DFT results

chalcopyrite AlCuS₂; an optimally tuned hybrid with spin-orbit coupling; calculated VBM–CBM gap 3.5 eV; vs measured: band gap = 3.5 eV (chalcopyrite, 298 K)
BrKO₂S in Pmmn; r²SCAN+rVV10; calculated VBM–CBM gap 2.0 eV
CdHg₃Se₄ in Pmn2₁; QSGW; calculated VBM–CBM gap 0.5 eV
Tl4V2O7 in P-3m1; r2SCAN; calculated VBM–CBM gap 2.7 eV
BeO₇Si₂Sr₂ in P4̄2₁m; HSE06; calculated VBM–CBM gap 6.8 eV
CuIn2AsS2 in I-4m2; HSE06; calculated VBM–CBM gap 0.7 eV
Mn2TiO4 in P4322; r²SCANh; calculated VBM–CBM gap 2.3 eV
La₂N₃W in C2/m; r2SCAN; calculated VBM–CBM gap 0.0 eV
double perovskite LuNbO₆Sr₂; HSE06; calculated VBM–CBM gap 4.9 eV
Bi₈Cl₄₀K₁₅Rb in P1; HSEsol; calculated VBM–CBM gap 4.4 eV
Hf₂Se in P6₃/mmc; r²SCAN+rVV10; calculated VBM–CBM gap 0.0 eV
Ti3AlN in Cmcm; HSE06; calculated VBM–CBM gap 0.0 eV